Calculated properties

Compound	Space group	Functional	Result
hexagonal Mo3ThCdO12	P63/m, hexagonal	r2SCAN meta-GGA	electron density of states mass 9.8 m_e; effective density of conduction states at 300 K 7.7e+20 per cm³; distance to the next conduction band 0.00 eV; hole mass 15 m_e; hole density of states mass 16 m_e; effective density of valence states at 300 K 1.7e+21 per cm³
Hf4C2N	C2/m	r2SCAN meta-GGA	electrons per atom (filled shells, Hf 5d) 2.8; band centre from the Fermi level (filled shells, Hf 5d) -2.97 eV; electrons per atom (filled shells, C 2p) 3.3; band centre from the Fermi level (filled shells, C 2p) -3.33 eV; electrons per atom (filled shells, N 2p) 4.1; band centre from the Fermi level (filled shells, N 2p) -4.61 eV
orthorhombic PtPd2Hf	Cmcm, orthorhombic	r2SCAN meta-GGA	mean Bader basin volume (Hf) 12.1 Å³; mean Bader basin volume (Pd) 16.2 Å³; mean Bader basin volume (Pt) 19.2 Å³
breyite (calcium metasilicate)	P-1, triclinic	GW (G0W0@r²SCAN)	calculated band gap 7.98 eV
Pt2GaCrO8	Cmmm	HSE06 hybrid DFT	calculated gap of one spin 2.54 eV
monoclinic C12H10Cl2N4Zn	C2/c, monoclinic	r²SCAN+rVV10	elastic constant (C46) 1.0 GPa
tetragonal Ru2MgCaGe2	P4mm, tetragonal	r2SCAN meta-GGA	shear modulus 43.1 GPa; Young's modulus 110 GPa; Poisson ratio 0.28; density 6.02 g/cm³; hydrostatic bulk modulus 82.1 GPa; universal anisotropy index 0.72
apatite-type La3Ba2Si3O12F	-	r2SCAN meta-GGA	mean Bader charge (Ba) 1.62 e; mean Bader charge (La) 2.27 e; mean Bader charge (Si) 3.29 e; mean Bader charge (O) -1.59 e; mean Bader charge (F) -0.84 e
tetragonal Ga2Ir2FeTi2Mg	P-4m2, tetragonal	r2SCAN meta-GGA	magnetic moment 0.00 μB per atom
orthorhombic FeHPO4	Pnma, orthorhombic	r²SCAN+U	mean Bader basin volume (Fe) 11.4 Å³; mean Bader basin volume (H) 1.1 Å³; mean Bader basin volume (P) 2.7 Å³; mean Bader basin volume (O) 14.4 Å³
monoclinic TaKSiO5	C2/c, monoclinic	r²SCAN shifted to the HSE06 gap	refractive index at long wavelengths 1.85; electronic permittivity 3.43; refractive index at 589 nm 1.89; birefringence at long wavelengths 0.109; birefringence at 589 nm 0.120; Abbe number 34
rhombohedral SrLi2P2O7	R32, rhombohedral	r2SCAN meta-GGA	electron effective mass 0.62 electron masses